Compound & Space group & Case & Method & Remark & Result \\
\hline
(100)-oriented Co$_{2}$Fe$_{8}$Si surface & #12 & 6.9 Å film & PET-OMat-S (machine-learned potential) & - & γ$_{surf}$ 2.76 J m⁻² \\
MnNi$_{3}$La$_{2}$Si$_{4}$ & #115 & - & HSE06 & - & net magnetization 0.41 Bohr magnetons per atom \\
(100)-oriented CuIr$_{8}$ surface & #139 & 12.1 Å film & r2SCAN & - & average nearest-neighbor distance 2.614 Å; distance between the top and bottom atomic planes of the slab 10.61 Å; minimum atomic pair distance r$_{min}$ 2.564 Å \\
Mo3Si4 & I4/mmm & neutral Mo-on-Si antisite (10-fold site), 35-atom cell & r2SCAN+SOC & - & density of states N(E) averaged over approximately E$_{F}$ ± 0.4 eV 0.302 states/eV per atom \\
GeSi$_{6}$C & #25 & Sn substitutional on Si (site 1 of 6), 1 in 48 & r2SCAN & - & density of states N(E) averaged over approximately E$_{F}$ ± 0.4 eV 0.059 states/eV per atom \\
(10$\bar{1}$1)-oriented Sr$_{4}$S$_{3}$ surface & #166 & 3.6 Å film & r2SCAN & - & average nearest-neighbor distance 2.899 Å; distance between the top and bottom atomic planes of the slab 2.584 Å; minimum atomic pair distance r$_{min}$ 2.816 Å \\
SnCa$_{3}$F$_{2}$ & #63 & neutral Sn vacancy, 24-atom cell & mTASK & - & total spin moment per cell 2 μB; largest on-site spin moment 0.064 μB \\
La5PAs4 & Immm & (100) surface, 8.6 Å film & vdW-DF3-opt1 & doubtful: it includes the strain energy of another functional's geometry & γ$_{surf}$ 1.30 J m⁻² \\
Pt3Se4 & I41/amd & Sb substituting for Pt (6-fold site), 1 in 12 & PET-OMat-S (machine-learned potential) & - & substitutional energy 0.87 eV \\
(100)-oriented Cd$_{3}$Mg$_{2}$Te$_{5}$ surface & #5 & 10.2 Å film & PBEsol & - & γ$_{surf}$ 0.54 J m⁻² \\
(111)-oriented Ir$_{3}$Cr surface & #221 & 6.5 Å film & PBEsol & doubtful: the cells may be in different spin or electronic states, so their differences needn't come from the stated change & net magnetization 0.14 Bohr magnetons per atom \\
Hf$_{4}$SeS & #187 & Zr substitutional on Hf (3-fold site), 1 in 16 & SevenNet-l3i5 (machine-learned potential) & - & substitutional energy -0.11 eV \\
(100)-oriented Cu$_{2}$MgGeSe$_{4}$ surface & #121 & 5.7 Å film & PBEsol & - & ionization potential 5.37 eV \\
(100)-oriented Pt$_{8}$Zr surface & #139 & 8.4 Å film & vdW-DF3-opt1 & doubtful: it includes the strain energy of another functional's geometry & γ$_{surf}$ 2.48 J m⁻² \\
TiNb2TaC4 & P4/mmm & - & r2SCAN & - & density of states N(E) averaged over approximately E$_{F}$ ± 0.4 eV 0.316 states/eV per atom \\
AlV$_{3}$ & #123 & Ta substitutional on vanadium (9-fold site), 16.7% Ta & mTASK & - & density of states N(E) averaged over approximately E$_{F}$ ± 0.4 eV 0.693 states/eV per atom \\
tetragonal AuNi₅Te₈ & I4̄m2 & - & PBEsol & - & density of states N(E) averaged over approximately E$_{F}$ ± 0.4 eV 0.610 states/eV per atom \\
NiCo$_{3}$La$_{2}$Si$_{4}$ & #115 & neutral Co vacancy (site 3 of 3), 30-atom cell, from the pure elements & PBEsol & - & formation energy E$_{f}$ 1.65 eV \\
(100)-oriented Ni$_{2}$PtRu surface & #119 & 3.6 Å film & HISS & doubtful: it includes the strain energy of another functional's geometry & γ$_{surf}$ 1.00 J m⁻² \\
IrTiZr & #12 & Y substitutional on Zr, 1 in 12 & HSE12 & - & density of states N(E) averaged over approximately E$_{F}$ ± 0.4 eV 0.502 states/eV per atom \\
CsClF6 & R-3 & (11-20) surface, 15.8 Å film & r2SCAN-L & - & CBM depth below vacuum 4.66 eV \\
Zn$_{5}$Mg$_{3}$S$_{7}$Se & #156 & - & r2SCAN & - & unit-cell edge length a 3.903 Å; unit cell dimension c 25.54 Å \\
Sn$_{2}$Be$_{2}$P$_{3}$As & #5 & In substitutional on Sn, 1 in 8 & PBEsol+D3(BJ) & doubtful: it includes the strain energy of another functional's geometry & substitutional energy 0.48 eV \\
SrWGaO5 & C2/c & (110) surface, 10.3 Å film & r2SCAN & - & average nearest-neighbor distance 1.913 Å; distance between the top and bottom atomic planes of the slab 8.661 Å; minimum atomic pair distance r$_{min}$ 1.779 Å \\
Ga$_{2}$In$_{2}$PAs$_{3}$ & #42 & neutral In vacancy, 32-atom cell, from the pure elements & r2SCAN & - & formation energy E$_{f}$ 3.80 eV \\
YH$_{6}$Cu$_{3}$O$_{6}$Cl$_{3}$ & #164 & S substitutional on Cl (14-fold site), 1 in 6 & HSE06 & not the ground state; doubtful & calculated widest band gap in the vicinity of the Fermi level 1.427 eV; calculated highest occupied to lowest unoccupied eigenvalue gap 1.427 eV; total spin moment per cell 5 μB; largest on-site spin moment 0.752 μB \\
Al$_{3}$Ga$_{5}$AsSb$_{7}$ & #25 & Cd substitutional on Al (site 2 of 3), 1 in 6 & HSE06 & - & calculated widest band gap in the vicinity of the Fermi level 0.601 eV; calculated highest occupied to lowest unoccupied eigenvalue gap 0.000 eV \\
(100)-oriented CsIO$_{3}$ surface & #31 & 13.1 Å film & r2SCAN+rVV10 & - & CBM depth below vacuum 2.36 eV \\
(100)-oriented K$_{2}$S$_{3}$ surface & #36 & 3.6 Å film & HSE06 & - & calculated minimum direct band gap 2.765 eV \\
Sc$_{3}$BC$_{3}$ & - & slab model of the (110) surface, about 12 Å thick (on the ordered crystal's own axes), with Hf for the outermost Sc & r2SCAN & - & density of states N(E) averaged over approximately E$_{F}$ ± 0.2 eV 0.264 states/eV per atom \\
Mo$_{2}$S$_{2}$SeTe & - & two-dimensional structure & r2SCAN+rVV10 & doubtful & ionization potential 5.28 eV \\
NpI$_{3}$ & #63 & - & HSE06+D3(BJ) & - & calculated E$_{gap}$ 2.42 eV \\